YCo3Si (space group P4mm) was studied in DFT-r2SCAN, where its largest site-resolved magnetic moment equals 1.74 μ_B, its μ0M equals 0.00 T, its abs((N_↑ − N_↓)/(N_↑ + N_↓)) at EF equals 0.0 % and its magnetic energy difference ΔE = E_other − EFM (lowest-energy other order) equals -56 meV per magnetic atom. MgSO4 (anhydrous magnesium sulfate) (space group I-4) was studied in DFT-HSE06, where its computed smallest direct gap equals 7.38 eV and its calculated density equals 1.88 g/cm³. In experiments on MgSO4 (orthorhombic), the density is 2.908 g/cm³ (calculated from unit cell, X-ray). Within r²SCAN+rVV10, Tl4SnSBr4 (space group Pm) is found to have a V/N of 29.9 A^3/atom. Within DFT-r2SCAN, Hf4N3 (space group R-3m) is found to have a computed band-gap energy of 0.00 eV. Within DFT-r2SCAN, MgGe2F6 (space group C2/c) is found to have a magnetic moment of 0.00 μ_B/atom. Within DFT-r2SCAN, LiLa2TaO6 (space group R-3) is found to have a V/N of 12.7 A^3/atom. Rb5AuBi2 (space group P6_3/mmc) was studied in r²SCAN+rVV10, where its calculated density equals 4.82 g/cm³ and its cohesive energy (E_coh) equals 2.12 eV per atom. Within DFT-r2SCAN, AcMnSi (space group I4_1md) is found to have a magnetic moment of 0.00 μ_B/atom. KPtO2 (space group Cmcm) was studied in DFT-r2SCAN, where its calculated density equals 5.72 g/cm³ and its cohesive energy (E_coh) equals 4.11 eV per atom. Within DFT-r2SCAN, KLaFe2O6 (space group P4/mmm) is found to have a formation energy of -2.17 eV per atom. Within r²SCAN+U, Mn2WF7 (space group C2) is found to have a magnetic moment of 0.00 μ_B/atom. Within DFT-PBE, U4ZrC3 (space group R-3m) is found to have a magnetic moment of 0.00 μ_B/atom. Within DFT-r2SCAN, NaLa2(CO3)3F (space group P-6m2) is found to have a calculated density of 4.26 g/cm³, an E_compound − E_competing phases of -6 meV atom⁻¹ and a cohesive energy (E_coh) of 6.19 eV per atom. Within DFT-r2SCAN, Np2Mo3Si4 (space group P21/c) is found to have a magnetic moment of 0.76 μ_B/atom. Within DFT-r2SCAN, SnWO4 (tin(II) tungstate) (space group Cmc2_1) is found to have a calculated density of 7.33 g/cm³ and a cohesive energy (E_coh) of 5.71 eV per atom. Within DFT-r2SCAN, La5CuGe3 (space group P6_3/mcm) is found to have a formation energy of -0.68 eV per atom.